Simulation summary

RPBE ΔSCF on r²SCAN+rVV10 geometries run on bare C54-TiSi2(001), surface Ti atom (bonded to 7 Si, and to N of the adsorbate; 0.2 Å above the adsorbate-free surface's top heavy atom; one of 2 alike) beside intact adsorbed Ta(NtBu)(NEt2)3, coverage 0.64 per nm² (remark: its lab check passed, but had no case like this; the thin slab distorts; the surface is metastable, as it has a lower form; partly dissociated, with a bond stretched by over 18%; at best metastable, as a reacted form is lower; a bond of the surface opens) finished: ΔBE(Ti 2p3/2) vs. the substrate peak = 0.68 eV
RPBE ΔSCF on r²SCAN+rVV10 geometries run on TiN(100) (clean surface), surface Ti atom (bonded to 5 N, and to Cl of the adsorbate; 0.1 Å below the adsorbate-free surface's top heavy atom) beside the adsorbed product of the step AlMe2Cl → AlMeCl* + Me*, adsorbed at a surface density of 0.86 × 10¹⁴ per cm² (remark: its lab check passed, but had no case like this; the program warned about the relaxation's electronic state; the product may have lower forms) finished: ΔBE(Ti 2p3/2) vs. the substrate peak = 0.11 eV